At the hybrid DFT (HSE06) level, Sn at the In position in ordered In0.5Al0.5P in P-4m2 shows a distance from the Sn atom to its nearest neighbour, P (charge 0) of 2.56 Å, a displacement of the Sn atom from the lattice site (charge 0) of 0.01 Å, a distance from the Sn atom to its nearest neighbour, P (charge -1) of 2.55 Å and a displacement of the Sn atom from the lattice site (charge -1) of 0.94 Å.